Computed values

| crystal | symmetry | system | method | remark | result |
|---|---|---|---|---|---|
| Y5CuGa4 | P4/mmm | (101) surface, 13.7 Å film | PBEsol | - | N(E) within ~0.2 eV of E_F 0.701 states/eV per atom |
| orthorhombic Ca₂Rb₃CsH₈ | Amm2 | - | PBEsol | - | cell volume per atom 21.0 Å³ per atom |
| wurtzite InN | P63mc | Rh substituting for In, 1 in 18 | HSE06 | doubtful: it includes the strain energy of another functional's geometry | substitutional energy 3.83 eV |
| tetragonal Cd₂OS | I4̄2d | - | HSE06 | - | a-axis length 5.508 Å; c 10.82 Å; D_calc 5.524 g/cm³; avg. NN distance r_NN 2.301 Å; shortest interatomic contact 2.221 Å |
| monoclinic TeS₂ | C2 | 2D sheet, 1L | sX-LDA | - | calculated lowest direct bandgap 2.623 eV |
| Fe4NiAl5 | P4/mmm | - | MACE-MPA-0 (machine-learned potential) | - | lowest q = 0 optical phonon frequency ν_opt (minus sign if imaginary) 104.3 1/cm |
| tetragonal NbAlO₄ | I4₁md | - | LDA | - | electron effective mass m* 1.53 m_e |
| rhombohedral BiKSeTe | R3m | (112̄0) face, d_slab = 4.4 Å | r2SCAN | - | ionization energy 4.63 eV |
| triclinic AlGaIn₂O₆ | P1 | point defect Oᵢ⁰, simulation box of 30 atoms | r2SCAN | - | largest displacement magnitude among host-lattice atoms 0.803 Å |
| rhombohedral InScRb₂Cl₆ | R3̄ | point defect Hᵢ⁰, simulation box of 30 atoms | r2SCAN+D3(BJ)-ATM | doubtful: the result may have an error that comes from the set-up or the analysis | maximum atom-resolved spin moment 0.167 Bohr magnetons |
| LaScZn4 | F-43m | neutral Sc-on-La antisite, 24-atom cell, from the pure elements | MS0 | doubtful: it includes the strain energy of another functional's geometry | formation energy -0.01 eV |
| cubic CuBC₄N₄ | P4̄3m | point defect Cd(Cu), 1 of 4 replaced | N12 | doubtful: the moment doesn't fit the electron count, so bands are partly filled on this k-mesh | cell spin magnetic moment 0.794 Bohr magnetons; maximum atom-resolved spin moment 0.031 Bohr magnetons |
| hexagonal GaZr₂N | P6₃/mmc | - | LDA | - | N(E) within ~0.4 eV of E_F 0.359 states/eV per atom |
| monoclinic Cu₄Pt₃ | C2/m | (001) face, d_slab = 12.2 Å | r2SCAN | - | workfunction 4.80 eV |
| rhombohedral SnPb₄SeTe₄ | R3̄m | point defect In(Sn), 1 of 4 replaced | r2SCAN | - | substitutional energy 0.03 eV |
| trigonal AlCo₂Si₂ | P3̄m1 | point defect Mo(Co), x_Mo = 5.56% | optB88-vdW | - | N(E) within ~0.4 eV of E_F 0.387 states/eV per atom |